Computed values

crystal, space group, system, functional, result
tetragonal ZnCo2Ta2, P4/mbm, -, r2SCAN with spin–orbit coupling, magnetocrystalline anisotropy energy per unit volume 0.016 MJ/m³; MCA energy 0.0035 meV per magnetic atom
YAg2InO4, P-3m1, -, GW (G0W0 from r2SCAN), "computed smallest valence-to-conduction band separation at the same k-point 3.21 eV; QP renormalization factor Z_VBM 0.76; quasiparticle residue at the bottom of the conduction band 0.81; computed Eg (with SOC) 2.47 eV; computed direct gap Eg,dir with spin-orbit coupling included 3.15 eV"
tetragonal AuCuPt, I4mm, -, r²SCAN, Vzz at the Pt nucleus 3.24 ×10²¹ V/m²; asymmetry parameter η of the Pt EFG tensor 0.00
ZB GaAs, -, interstitial As, HSE06, (+/2+) double donor level above the valence band 0.06 eV; (+/2+) double donor level below the conduction band 1.29 eV; (0/+) donor level above the valence band 0.48 eV; (0/+) donor level below the conduction band 0.87 eV; (-/0) acceptor level above the valence band 0.99 eV; (-/0) acceptor level below the conduction band 0.36 eV